Calculated properties

According to PET-OMat-S+D3(BJ) (machine-learned potential), SnSiO4 (Cmmm) (at 5 GPa) has a Tr(κL)/3 at 300 K of 32.43 W/(m K) and a lattice thermal conductivity (κxx + κyy + κzz)/3 at 300 K with one isotope per element of 33.84 W/(m K).
At the PBEsol level, PbZn3Se2STe (Cm) (on the lattice of CdZn3Se2STe) (remark: doubtful: this method may have relaxed the cell to another structure than the given one) shows a lowest ω_opt(Γ) (< 0 if imaginary) of 36.10 cm⁻¹.
According to SG4, BaMgAu (P-6m2) has a V/N of 29.9 Å³ per atom.
According to SG4, Na2SnF6 (P-31m) (remark: without LO-TO splitting) has a highest optical phonon frequency at Γ of 545 cm⁻¹.
At the optPBE-vdW level, α-tungsten carbide shows a lowest ω_opt(Γ) (< 0 if imaginary) of 556.5 cm⁻¹.
According to PET-MAD-S 1.6+D3(BJ) (machine-learned potential), TiSnPtS6 (P3m1) has a V/N of 20.1 Å³ per atom.
According to PBEsol, LiHfPtTl (F-43m) has an incompressibility of 136 GPa.
According to r²SCAN, WPtCu (I4mm) has a basal-plane ρe-ph at 300 K of 13.17 μΩ·cm, a c-axis resistivity due to electron-phonon scattering at 300 K of 19.48 μΩ·cm, a total EPC strength λ of 0.300 and an electron mean free path at 300 K of 9.413 nm.
At the r²SCAN+SOC level, Nb6IrPd (I4/mmm) shows a V/N of 17.1 Å³ per atom.
According to r²SCAN-L, CdHg3SSe3 (Pm) has a mixing energy relative to Cd4SSe3 and Hg4SSe3 in the Pm structure of 2.344 meV per atom.
At the SOGGA level, InHgBi2P2 (Pm) shows a mean density of states in a window of roughly ±0.2 eV centred on EF of 0.379 states/eV per atom.
According to PBEsol, Ag2ZnSiS2Te2 (Fmm2) has a lowest ω_opt(Γ) (< 0 if imaginary) of 28.68 cm⁻¹.
According to PET-OMat-S (machine-learned potential), Mg2CdSe2Te (Cmc21) has an incompressibility of 41 GPa.
At the LDA level, LaAgZn2Al (Imm2) shows a V/N of 19.3 Å³ per atom.
At the optB86b-vdW level, RbMg4Sb3 (P4/mmm) (at 4 GPa) shows a V/N of 27.2 Å³ per atom.
At the r²SCAN level, Ir2RhCu (I-4m2) (in the unit cell of Ir2RhPt) shows an average nearest-neighbor distance ⟨dNN⟩ of 2.722 Å and an average Cu-site bond length (12 nearest neighbors) of 2.725 Å.
At the MACE-MPA-0 (machine-learned potential) level, CaPAs (P21/m) shows a V/N of 22.0 Å³ per atom.
At the PBEsol level, K2SrCdCl6 (Fm-3m) shows a V/N of 30.8 Å³ per atom.
At the PBEsol level, La2Hf2O5Se2 (I4/mmm) shows a lowest ω_opt(Γ) (< 0 if imaginary) of 43.90 cm⁻¹, a mean electronic dielectric constant ε∞ of 5.803, a n_avg (long-wavelength limit, mean over directions) of 2.409 and an optical birefringence (extraordinary minus ordinary) of -0.136.
According to PBEsol, Ga3Al2N4P (R3m) ((10-10) biaxial strain, ε = +1%) has a V/N of 12.6 Å³ per atom.
According to LDA, Ru2C (Pnnm) has a mean density of states in a window of roughly ±0.2 eV centred on EF of 1.034 states/eV per atom.
According to MACE-MPA-0 (machine-learned potential), Mn2FeAl (P4/mmm) (remark: doubtful: it relaxed to a cell whose proportions differ from the given one's by over 8%) has an E_form of -0.14 eV atom⁻¹.
According to SevenNet-l3i5 (machine-learned potential), CsZnGaF6 (P312) has an incompressibility of 34 GPa.
According to GFN1-xTB (tight binding), HfSi5C6 (R3) has an incompressibility of 179 GPa.
According to PBEsol, Sc2ZrTe4 (Cmmm) has a mean density of states in a window of roughly ±0.2 eV centred on EF of 0.601 states/eV per atom, a polycrystalline shear modulus in the Voigt-Reuss-Hill approximation of 34.17 GPa, a Hill-averaged Young's modulus of 84.80 GPa, a Hill-averaged Poisson ratio of 0.241, an isotropic aggregate VP of 4.037 km/s and a polycrystalline transverse sound velocity of 2.359 km/s.
According to r²SCAN, VRe2 (I4/mmm) (remark: without LO-TO splitting) has a highest optical phonon frequency at Γ of 295 cm⁻¹.
At the HISS level, MgZrIrCo (F-43m) shows a calculated electronic band gap of 0.00 eV.
At the PBEsol level, Sc4PdAg (Cmmm) shows a lowest ω_opt(Γ) (< 0 if imaginary) of 18.96 cm⁻¹.
According to r²SCAN, ZnHg3S4 (P-43m) has a V/N of 24.3 Å³ per atom.
At the r²SCAN level, Sr4As2BrI (R-3m) shows an average electron effective mass of 0.44 m_e.
According to LDA, Sn5Ge4Si3 (Cm) has an E_form of 0.14 eV atom⁻¹.
At the PBEsol level, BaPdS2O6 (C2/c) shows a lowest ω_opt(Γ) (< 0 if imaginary) of 26.94 cm⁻¹, a mean electronic dielectric constant ε∞ of 3.651 and a n_avg (long-wavelength limit, mean over directions) of 1.911.